{"compound": "BaCd2P2O8", "space_group": "No. 148", "method": "r2SCAN meta-GGA", "average Bader volume per Ba atom [Å3]": 23.8, "average Bader volume per Cd atom [Å3]": 13.8, "average Bader volume per P atom [Å3]": 2.9, "average Bader volume per O atom [Å3]": 14.2}
{"compound": "C40H26Br2", "space_group": "No. 5", "method": "r2SCAN+rVV10", "average Bader volume per C atom [Å3]": 10.8, "average Bader volume per H atom [Å3]": 6.8, "average Bader volume per Br atom [Å3]": 35.6}
{"compound": "InNi2Lu2", "space_group": "No. 127", "method": "r2SCAN meta-GGA", "average Bader volume per Lu atom [Å3]": 14.9, "average Bader volume per Ni atom [Å3]": 18.9, "average Bader volume per In atom [Å3]": 25.3}
{"compound": "C18H15ClN4O2", "space_group": "No. 2", "method": "r2SCAN+rVV10", "average Bader volume per C atom [Å3]": 9.9, "average Bader volume per H atom [Å3]": 5.1, "average Bader volume per O atom [Å3]": 17.5, "average Bader volume per N atom [Å3]": 14.5, "average Bader volume per Cl atom [Å3]": 32.9}